DFT results

transition-state theory on rev-vdW-DF2//r2SCAN+rVV10 predicts that the reaction GeCl4(g) → GeCl3* + Cl* (dissociative adsorption; GeCl3 goes to the Ge atom and Cl to the Si atom) at the two atoms of one dimer (bare Si and bare Ge) on H-terminated Si(001)-(2×1) except at the reaction site (2.36 nm² supercell) (remark: r2SCAN+rVV10 missed its lab check on barriers) has a common logarithm of the barrier-crossing frequency per free site, in s⁻¹, from the gas at 1 Torr and 400 °C of 3.7, a common logarithm of the barrier-crossing frequency per free site, in s⁻¹, from the gas at 1 Torr and 600 °C of 3.3, a common logarithm of the barrier-crossing frequency per free site, in s⁻¹, from the gas at 1 Torr and 800 °C of 3.1, a common logarithm of the barrier-crossing frequency per free site, in s⁻¹, from the gas at 1 Torr and 1000 °C of 3.0, a log10 k (s⁻¹) for barrier crossing from the adsorbed state, 400 °C of 11.8 and a log10 k (s⁻¹) for barrier crossing from the adsorbed state, 600 °C of 11.9. rev-vdW-DF2 predicts that the band of the antisymmetric Si-H stretch of SiH3 bonded to Ge (2 modes per cell) at the reacting site after the step SiH4(g) → SiH3* + H* (at neighbouring atoms of two dimers in one row (bare Si and bare Ge)) on pristine Si(001)(2×1) (2.4 nm² surface cell) (remark: not checked against measurements; the product may have lower forms) has an absolute IR intensity A per cell (E-field perpendicular to the surface) of 10 km/mol. optB88-vdW//rev-vdW-DF2 gives CH$_{3}$CHCHCH$_{2}$ on the (211) surface of rhodium (remark: the same calculation in rev-vdW-DF2 missed its lab check) an E$_{f}$ (vs. CH$_{4}$(g), H$_{2}$(g)) of 1.68 eV. DD-r2SCAN gives a Sb-on-Al substitution in α-Al$_{2}$O$_{3}$ (space group R$\bar{3}$c) (spin state with total moment 1 μB for defect charge -3 and 0 μB for defect charge -4, metastable form of the defect at charge -3) (remark: one charge is never the lowest (negative U); an unsure charge correction) a trap level E$_{t}$ − E$_{v}$ (4-/3-) of 8.23 eV and a trap depth E$_{c}$ − E$_{t}$ (4-/3-) of 1.92 eV. hybrid DFT (HSE06) gives Pd adatom on a freestanding 2H-MoSe$_{2}$ monolayer (remark: a hybrid suits the metal reservoir poorly; not checked against measurements) a zero-charge defect formation energy, bulk fcc palladium reservoir of 1.43 eV. DFT (r2SCAN) gives the anti-phase boundary on the (110) plane in GaAs (space group F$\bar{4}$3m) (after in-plane rigid-body translation from the ideal structure, hole concentration 10×10²⁰ cm⁻³) a dilatation normal to the fault plane of 0.027 angstrom. harmonic transition-state theory on RPBE//rev-vdW-DF2 gives the reaction AlCpI* → Al(Cp)* + I* on Al/Ni-terminated NiAl(110) (remark: no saddle was found on the path) a log10(k$_{f}$/s⁻¹) at 200 °C of 13.0, a log10(k$_{f}$/s⁻¹) at 300 °C of 13.0, a log10(k$_{f}$/s⁻¹) at 400 °C of 13.1 and a log10(k$_{rev}$/s⁻¹) at 300 °C, per site at unit coverages of 7.9. DFT (r2SCAN) predicts that an O vacancy with one H inside, in amorphous GaZnO (cation ratio Ga:Zn = 5:1) (defect charge -1, Ga–H bond of 1.54 Å, H to nearest O 2.28 Å) (remark: a learned potential made the glass; this method's wavenumbers just missed their lab check) has a highest H vibrational frequency in the harmonic approximation of 2019 cm^-1 and a net Bader charge of H of -0.41 e.